Formula	Theory	Hirshfeld charge at the In center of the product [e]	Hirshfeld charge at the Si center of the product [e]
insertion channel of the gas-phase SiF$_2$ + InCl$_3$ reaction leading to In(SiClF$_2$)Cl$_2$	ωB97X-D3(BJ)	0.54	0.38